Calculated properties

crystal; case; theory; remark; activation energy of the vacancy hop relative to Ni's own (barrier difference less binding) [eV]
Si on Ni's site in amorphous Ni60Nb40; mean over sites; RPBE on r²SCAN geometries; "the same calculation in r2SCAN missed its lab check; a learned potential made the glass; only 2 sites gave a value; sites were chosen for an easy hop of the host's atom"; -0.08
Au substituting for Ni in amorphous Ni₅₅W₄₅; site-averaged; PBEsol on r²SCAN geometries; "the same calculation in r2SCAN missed its lab check; a learned potential made the glass; some hops end in hardly any well; only 1 site gave a value; sites were chosen for an easy hop of the host's atom"; 0.11
Ti substituting for Ni in amorphous Ni₅₅W₄₅; site-averaged; PBEsol on r²SCAN geometries; "the same calculation in r2SCAN missed its lab check; a learned potential made the glass; only 1 site gave a value; sites were chosen for an easy hop of the host's atom"; -0.71